DFT results

At the DFT (r2SCAN) level, Hf1 K1 S4 Y1 [Cmcm] shows a crystallographic density Dx of 3.89 g/cm^3, a signed distance to the hull of all other phases (positive above) of 73 meV/atom and a cohesive energy per atom of 5.27 eV per atom.